DFT results

PBEsol run on Si: silicon with 1 C and 2 H added, structure 3764b6 finished: energy from the start = 0.68 eV
PBEsol run on SiC: 4H-SiC with 4 C added and 1 Si removed, in charge state −2, structure 3da241 finished: energy from the start = 0.32 eV